Calculated properties

[r2SCAN+rVV10 with HSE06 band edges] cubic Si (100)/scheelite-type SrZnF4 (001) heterointerface: valence band offset of the film with respect to the substrate = 5.48 eV, conduction band offset of the film with respect to the substrate = -1.06 eV
[DFT (r2SCAN)] (011) NbW9 surface in P2/m, no. 10: surface formation energy = 3.7 J/m2
[r2SCAN+rVV10 with HSE06 band edges] orthorhombic TaNi3 (001) contact on tetragonal ZnSiAs2 (110) (remark: this method failed a lab check: a barrier's change between two metals on one substrate): n-type Schottky barrier height = 1.03 eV, p-type Schottky barrier height = 0.659 eV
[HSE06 + SOC] In0.8125Ga0.1875As0.875Sb0.125/Al0.875Ga0.125As0.0625Sb0.9375 on InAs(001): conduction band offset of the second layer with respect to the first layer = 1.32 eV, valence band offset of the first layer with respect to the second layer = -0.0946 eV, calculated band gap E_g of the first layer = 0.177 eV, calculated band gap E_g of the second layer = 1.41 eV
[DFT (r2SCAN)] Ga3N2Ti6 in P63/mcm, no. 193: E_f = -1.0 eV atom⁻¹
[r2SCAN+rVV10 with HSE06 band edges] tetragonal CuGaSe2 (110)/cubic GaAs (110) heterointerface: valence band offset of the film with respect to the substrate = -0.309 eV, conduction band offset of the film with respect to the substrate = -0.251 eV
[DFT (r2SCAN)] HfTa5Ni6Al6 in Cm, partner: sapphire(0001): interfacial work of adhesion to the α-alumina (0001) surface, computed with r2SCAN = 2.78 J/m2
[DFT (r2SCAN)] B8MoNb3 in P6/mmm, no. 191: ρ = 7.01 g cm⁻³, energy above the lowest-energy combination of other phases = 62 meV/atom, cohesive energy = 6.84 eV atom⁻¹, D(E_F) = 0.39 per eV per atom
[r2SCAN+U] CuLaO3 in R-3c, no. 167: E_f = -2.3 eV atom⁻¹
[r2SCAN+rVV10 with HSE06 band edges] cubic BaSe (100)/zinc-blende ZnTe (110) heterointerface: valence band offset of the film with respect to the substrate = -0.694 eV, conduction band offset of the film with respect to the substrate = -0.0601 eV
[r2SCAN+rVV10] fcc Cu (110) on top of cubic BAs (110), coincidence cell 3: minimum interfacial distance = 2.02 angstrom, interface dipole potential = -0.513 eV
[r2SCAN+rVV10] cubic NbN (100) on top of rock-salt MgO (100), coincidence cell 2 (remark: this method failed a lab check: work of separation): ideal work of separation = 2.29 J/m2
[r2SCAN+rVV10] AlB2-type ThNi2 (0001) on top of rock-salt MgO (100): minimum interfacial distance = 2.09 angstrom, interface dipole potential = 1.83 eV
[r2SCAN+rVV10] fcc Pt (100) on top of cubic ErSb (100): ideal work of separation = 3.39 J/m2, minimum interfacial distance = 2.63 angstrom, ΔΦ (film relative to the substrate) = 1.71 eV
[r2SCAN+rVV10] γ-Li3PO4 (100) on top of orthorhombic Mg2SiO4 (100): ideal work of separation = 1.50 J/m2, minimum interfacial distance = 1.85 angstrom, interface dipole potential = -0.257 eV
[r2SCAN+rVV10] B1 NaI (100) on top of cubic MnO (100): ideal work of separation = 0.359 J/m2, minimum interfacial distance = 3.26 angstrom, interface dipole potential = -0.500 eV